Computed values

According to r2SCAN+rVV10, Pr-doped polar orthorhombic Hf<sub>0.5</sub>Zr<sub>0.5</sub>O<sub>2</sub> (Pca2₁) with Pr on 6.25% of cation sites and charge-compensating vacancies on 1.56% of O sites (no applied stress, one SQS realization with cell contents Hf<sub>15</sub>Zr<sub>15</sub>Pr<sub>2</sub>O<sub>63</sub>) has an effective coordination number around Pr of 6.5, an average first-shell bond length of Pr of 2.363 Å, an effective coordination number around Hf of 6.7, an average first-shell bond length of Hf of 2.132 Å, an effective coordination number around Zr of 6.5 and an average first-shell bond length of Zr of 2.141 Å.